Simulation summary

Co4N in Pm-3m, +0.8% uniaxial strain along [111]
functional: SevenNet-l3i5 (machine-learned potential)
volume: 10 Å³/atom

NaLiTa2O6 in Fm-3m
functional: MACE-MPA-0+D3(BJ) (machine-learned potential)
ΔHf: -2.8 eV per atom